## WRh2Al (space group P4/mmm)
r²SCAN results
stiffness matrix element C33: 399.7 GPa
stiffness matrix element C44: 178.6 GPa
νH: 0.255
speed of sound (longitudinal, polycrystalline): 6.135 km/s
vt (polycrystal): 3.518 km/s
Debye temperature ΘD from the average sound velocity: 484.0 K